DFT results

Q: What does r2SCAN+rVV10 give for B-substituted wurtzite Al₀.₇₅Sc₀.₂₅N (8.33% cation-site substitution) ((0001) monodomain film, in-plane biaxial strain -3%, a single quasi-random Al₃₂Sc₁₂B₄N₄₈ configuration) (remark: this method missed its lab check)?
A: The piezoelectric constant d33,f of a clamped film (along its normal) is 4.66 pm/V.

Task: estimate the r2SCAN+rVV10 result for a single Cr atom on free-standing graphene with a divacancy, 4 rim atoms replaced by N and O in turn (adsorbed state, relaxed).
Answer: Bader charge of Cr 1.40 e, shortest Cr-N distance 1.93 Å and shortest Cr-O distance 1.94 Å

Task: estimate the PBEsol on r2SCAN+rVV10 geometries result for the rock-salt phase of MgO ((111) film, +1% epitaxial strain, R3̄m structure, pseudocubic cell with a ≤ b ≤ c) (remark: not checked against measurements).
Answer: mean Born effective charge of Mg along a 1.97 e, mean Born effective charge of Mg along b 1.97 e, mean Born effective charge of Mg along c 1.97 e, mean Born effective charge of O along a -1.97 e, mean Born effective charge of O along b -1.97 e and mean Born effective charge of O along c -1.97 e

Task: estimate the binary-encounter-Bethe (BEB) theory on Hartree-Fock orbitals with an ωB97M-V threshold result for gaseous GaCl(NEt2) (name: chloro(diethylamido)gallium) (remark: not checked against measurements).
Answer: peak total electron-impact ionization cross section 18.6 Å² and electron energy at the peak of the ionization cross section 75 eV

Q: What does rev-vdW-DF2 give for the elementary step MoOCl₄(ads) + H(ads) → MoOCl₃(ads) + HCl(ads) on the Si-terminated (110) surface of Mo₅Si₃?
A: The Mo-Cl distance in the transition state (breaking bond) is 3.96 Å, the Cl-H distance in the transition state (forming bond) is 1.43 Å, the magnitude of the transition state's imaginary frequency (rigid slab) is 382 cm-1, the net Bader charge on the adsorbate in the transition state is -1.88 e and the zero-point correction to the forward barrier is -0.09 eV.

Task: estimate the scalar-relativistic MP2 result for the N–N pair (neutral atoms, isolated) (lowest-energy spin-unrestricted solution found) (remark: less sure, as one determinant describes the pair poorly; unlike r2SCAN's).
Answer: net number of unpaired spins (0.3 Å apart) 0.00

Task: estimate the detailed balance with unit sticking on r2SCAN+rVV10//rev-vdW-DF2 result for adsorbed SiH₂F₂ on the Si-terminated (011) surface of MnP-type RhSi (axis convention b < a < c) (remark: the same calculation in rev-vdW-DF2 missed its lab check on binding energies; some starts fell apart, so it may be short-lived).
Answer: log10 of the desorption rate constant in s⁻¹ (200 °C) 9.3, log10 of the desorption rate constant in s⁻¹ (300 °C) 10.5 and log10 of the desorption rate constant in s⁻¹ (400 °C) 11.2

Q: What does HSE06 give for Ti on Si's site in diamond cubic Si (space group Fd-3m) (in its lowest form at each charge)?
A: The change in formation energy at a hydrostatic volume change of -1.5% (charge 0) is 86 meV, the change in formation energy at a hydrostatic volume change of +1.5% (charge 0) is -85 meV, the change in formation energy at -2% biaxial strain in the (001) plane in the most favourable orientation (charge 0) is 106 meV, the change in formation energy at +2% biaxial strain in the (001) plane in the most favourable orientation (charge 0) is -168 meV, the change in formation energy at -1% strain under uniaxial stress along [110] in the most favourable orientation (charge 0) is 27 meV and the change in formation energy at +1% strain under uniaxial stress along [110] in the most favourable orientation (charge 0) is -39 meV.

Task: estimate the PBEsol on r2SCAN geometries result for Ta-site Ag in amorphous Ru₃₇Ta₃₇N₂₆ (sample mean, one value per site) (remark: not checked against measurements; a learned potential made the glass; only 2 sites gave a value).
Answer: substitution energy (against bulk Ag and bulk Ta) 3.08 eV

Q: What does rev-vdW-DF2 give for CH3 adsorbed on bare cubic TaN(100), distorted (coverage 0.65 per nm², intact) (remark: the same calculation in r2SCAN+rVV10 missed its lab check; the thin slab distorts; the surface is metastable, as it has a lower form)?
A: The adsorption energy (negative if bound) is -2.58 eV.

Task: estimate the scalar-relativistic LDA result for a neutral Y atom interacting with a neutral Pt atom in vacuum (head-on approach along the lowest potential curve found, at the stated c.m. energy) (remark: not checked against measurements; lacks spin-orbit coupling, which matters here).
Answer: distance of closest approach (at 1 eV) 1.700 Å, distance of closest approach (at 3 eV) 1.660 Å, distance of closest approach (at 10 eV) 1.557 Å, distance of closest approach (at 30 eV) 1.398 Å and distance of closest approach (at 100 eV) 1.171 Å

Q: What does a mean-field microkinetic model on r2SCAN+rVV10//rev-vdW-DF2 (worse than guessing on published processes) give for Ru deposition on an Ru(0001) substrate by thermal ALD with sequential exposures to Ru(2,3-dimethyl-1,3-butadiene)(CO)₃ and (CH₃)₂NNH₂ (doses: 10 Pa for 2 s then 100 Pa for 10 s, with 5 s purges, dmbd: 2,3-dimethylbutadiene) (remark: this model missed its lab check; the model has no sink for the precursor's carbon, so any that stays limits growth; self-limited growth, with solid C favoured)?
A: The net Ru growth per cycle (400 °C) is 0.26 atoms/nm².